| Formula | Space group | System | Functional | Electron affinity [eV] |
|---|---|---|---|---|
| triclinic LuMoO4Br(001) slab | P-1 | O-terminated, with Br and Mo beneath, from the bulk band edges | HSE | 5.4 |